DFT results

Calculations on BiYAg₂S₄ (space group No. 166) (temperature: 300, doping: 20) with a constant relaxation time in r2SCAN with spin-orbit coupling yield a Seebeck coefficient with 10²⁰ electrons per cm³ at 300 K from the bands alone of -48 μV/K and a Seebeck coefficient with 10²⁰ holes per cm³ at 300 K from the bands alone of 296 μV/K.
Calculations on PbMgCa (space group No. 129) (temperature: 300, doping: 20) with a constant relaxation time in PBE with spin-orbit coupling yield a Seebeck coefficient with 10²⁰ electrons per cm³ at 300 K from the bands alone of -6 μV/K and a Seebeck coefficient with 10²⁰ holes per cm³ at 300 K from the bands alone of -5 μV/K.
With a constant relaxation time in r2SCAN with spin-orbit coupling, we obtain for ZrCuKTe₃ (space group No. 63) (temperature: 300, doping: 20) a Seebeck coefficient with 10²⁰ electrons per cm³ at 300 K from the bands alone of -114 μV/K and a Seebeck coefficient with 10²⁰ holes per cm³ at 300 K from the bands alone of 57 μV/K.
Calculations on GaCdAgTe₃ (space group No. 8) (temperature: 300, doping: 20) with a constant relaxation time in r2SCAN with spin-orbit coupling yield a Seebeck coefficient with 10²⁰ electrons per cm³ at 300 K from the bands alone of -69 μV/K and a Seebeck coefficient with 10²⁰ holes per cm³ at 300 K from the bands alone of 104 μV/K.
With a constant relaxation time in r2SCAN with spin-orbit coupling, we obtain for AuCaSb (space group No. 216) (temperature: 300, doping: 20) a Seebeck coefficient with 10²⁰ electrons per cm³ at 300 K from the bands alone of -218 μV/K and a Seebeck coefficient with 10²⁰ holes per cm³ at 300 K from the bands alone of 34 μV/K.
Calculations on NaCaBi (space group P63/mmc) (temperature: 300, doping: 20) with a constant relaxation time in PBE with spin-orbit coupling yield a Seebeck coefficient with 10²⁰ electrons per cm³ at 300 K from the bands alone of -149 μV/K and a Seebeck coefficient with 10²⁰ holes per cm³ at 300 K from the bands alone of 68 μV/K.
Calculations on SnCdK₂ (space group No. 63) (temperature: 300, doping: 20) with a constant relaxation time in r2SCAN yield a Seebeck coefficient with 10²⁰ electrons per cm³ at 300 K from the bands alone of -104 μV/K and a Seebeck coefficient with 10²⁰ holes per cm³ at 300 K from the bands alone of 114 μV/K.
Calculations on BaKP (space group No. 216) (temperature: 300, doping: 20) with a constant relaxation time in r2SCAN with spin-orbit coupling yield a Seebeck coefficient with 10²⁰ electrons per cm³ at 300 K from the bands alone of -263 μV/K and a Seebeck coefficient with 10²⁰ holes per cm³ at 300 K from the bands alone of 324 μV/K.
Calculations on Cu₃Na₃P₂ (space group No. 166) (temperature: 300, doping: 20) with a constant relaxation time in r2SCAN yield a Seebeck coefficient with 10²⁰ electrons per cm³ at 300 K from the bands alone of -134 μV/K and a Seebeck coefficient with 10²⁰ holes per cm³ at 300 K from the bands alone of 153 μV/K.
Calculations on Bi₂Cd₂LiRb (space group No. 164) (temperature: 300, doping: 20) with a constant relaxation time in PBEsol with spin-orbit coupling yield a Seebeck coefficient with 10²⁰ electrons per cm³ at 300 K from the bands alone of -56 μV/K and a Seebeck coefficient with 10²⁰ holes per cm³ at 300 K from the bands alone of 151 μV/K.
With a constant relaxation time in r2SCAN with spin-orbit coupling, we obtain for CuGeSiP₃ (space group No. 9) (temperature: 300, doping: 20) a Seebeck coefficient with 10²⁰ electrons per cm³ at 300 K from the bands alone of -108 μV/K and a Seebeck coefficient with 10²⁰ holes per cm³ at 300 K from the bands alone of 138 μV/K.
Calculations on GaTbLi₂ (space group No. 225) (temperature: 300, doping: 20) with a constant relaxation time in r2SCAN with spin-orbit coupling yield a Seebeck coefficient with 10²⁰ electrons per cm³ at 300 K from the bands alone of -17 μV/K and a Seebeck coefficient with 10²⁰ holes per cm³ at 300 K from the bands alone of -19 μV/K.